gas-phase reaction SnCl4(py) → SnCl4 + pyridine, py: pyridine by a collision-limit estimate on r²SCAN-D4//PBE0-D3(BJ) (remark: not checked against measurements) → log₁₀ of the upper-bound high-pressure-limit rate coefficient in s⁻¹ at 200 °C 10.5, log₁₀ of the upper-bound high-pressure-limit rate coefficient in s⁻¹ at 300 °C 11.8, log₁₀ of the upper-bound high-pressure-limit rate coefficient in s⁻¹ at 400 °C 12.7
clean Ru(0001), C atom (in C9H10O3Ru; bonded to O, and to 3 Ru of the surface) of reacted tricarbonyl(2,3-dimethylbutadiene)ruthenium (split into C8H10O2Ru (on Ru) and CO (on Ru)), adsorbed at a surface density of 0.99 × 10¹⁴ per cm² by r²SCAN ΔSCF on r²SCAN+rVV10 geometries (remark: its lab check passed, but had no case like this; other products may be lower) → C 1s binding energy (referenced to the Fermi level, calibrated to one measured line) 284.79 eV